DFT results

Pb5Cu2(CO3)(SO4)3(OH)6 in Pmn21; r2SCAN+U+rVV10; energy above the convex hull 0.0 meV atom⁻¹; density ρ 5.81 g/cm³; SOC-corrected formation energy -1.376 eV atom⁻¹; vs experimental value: density = 5.6 g/cm³ (caledonite)
La2Ag5Zn12 in R-3m; DFT (r2SCAN); La 5d PDOS at E_F (states/eV/La atom) 1.15; La 4f PDOS at E_F (states/eV/La atom) 0.11; Ag 4d PDOS at E_F (states/eV/Ag atom) 0.044; Zn 3d PDOS at E_F (states/eV/Zn atom) 0.008
Mg3MnRh4 in Pmmm; DFT (r2SCAN); C11 206 GPa; C12 104 GPa; C13 104 GPa; C22 247 GPa; C23 68.5 GPa; C33 242 GPa
K2LiCoH6 in P-3m1; DFT (r2SCAN); bulk modulus divided by modulus of rigidity 1.50; longitudinal wave velocity 4.37 km s⁻¹; shear-wave speed c_s 2.60 km s⁻¹; v_m 2.88 km s⁻¹; Debye temperature (Θ_D) 368 K; amorphous limit of the lattice thermal conductivity 0.98 W/(m·K)